We ran PBEsol on MgSc2Zn [P4/mmm] and found that its DOS within ~0.4 eV of EF is 0.940 states/eV per atom.

We ran PBEsol on a neutral Ti-on-Cr antisite (next to 3 C and 3 N) in Ti4Cr2C3N3 [P3m1] (48-atom cell) and found that its DOS within ~0.4 eV of EF is 0.366 states/eV per atom, its spin polarization near EF is 16.65 %, its total spin moment ms of the cell is 13.95 μ_B and its highest spin magnetic moment among all atomic sites is 2.005 μ_B.

When Co substituting for W in WAl5 [P6322] (25% Co) is calculated with MN12-L, the DOS within ~0.4 eV of EF is 0.293 states/eV per atom.

When RhCu3 [I4/mmm] is calculated with r2SCAN, the DOS within ~0.4 eV of EF is 0.792 states/eV per atom.

We ran HISS on Co4Al13 [Pnnm] and found that its DOS within ~0.4 eV of EF is 0.213 states/eV per atom.

We ran optPBE-vdW on trigonal Ru7Co5 [P3m1] (remark: not the ground state) and found that its DOS within ~0.4 eV of EF is 1.131 states/eV per atom, its spin polarization near EF is -10.86 % and its highest spin magnetic moment among all atomic sites is 1.452 μ_B.

We ran PBEsol on trigonal CaPt3B [P-31m] and found that its DOS within ~0.4 eV of EF is 0.300 states/eV per atom.

We ran HSE03 on manganese incorporated on the titanium sublattice (next to 8 Rh and 4 Ti) in tetragonal Ti3Rh2Au [P4/mmm] (1-in-12 replacement) and found that its DOS within ~0.4 eV of EF is 0.514 states/eV per atom, its spin polarization near EF is 19.56 %, its total spin moment ms of the cell is 13.9 μ_B and its highest spin magnetic moment among all atomic sites is 4.300 μ_B.

When As substituting for N (6-fold site) in Y4TaN5 [I4] (1 in 20) is calculated with HSE06, the DOS within ~0.4 eV of EF is 0.175 states/eV per atom.

We ran TASK on a neutral vacant arsenic site in anti-Th3P4-type Yb4As3 (cell size N_atoms = 28) and found that its DOS within ~0.4 eV of EF is 0.321 states/eV per atom.

We ran vdW-DF3-opt1 on silver incorporated on the ruthenium sublattice in cubic Nb6RuAu [Pm-3] (1-in-4 replacement) and found that its DOS within ~0.4 eV of EF is 0.954 states/eV per atom.

When CoPd2Ge5Sb3 [P1] is calculated with BEEF-vdW, the DOS within ~0.4 eV of EF is 0.393 states/eV per atom.